Calculated properties

transition-state theory on optB88-vdW//r²SCAN+rVV10 run on a-SiO2 slab with 4.1 OH per nm² following Mo(CO)6 → Mo(CO)5(ads) + CO(g), H2 adsorbed, A = 1.45 nm², P = 10 Pa (remark: not checked against measurements; one patch of a glass that a learned potential made; the slab has a lower form) finished: common logarithm of the fraction of sites occupied by the intact molecule at equilibrium at 250 °C, disregarding reactions = -6.0